1. K₃CeY₂S₆ [C2/m]: r2SCAN+rVV10 Ce magnetic moment 0.99 Bohr magnetons
2. Rb₃U₃TiS₈ [R-3m]: r2SCAN+rVV10 U magnetic moment 2.27 Bohr magnetons, Ti magnetic moment 1.08 Bohr magnetons